DFT results

## FeNb2O9Sr3 (space group P-3m1)
PBEsol results
formation energy: -2.75 eV atom⁻¹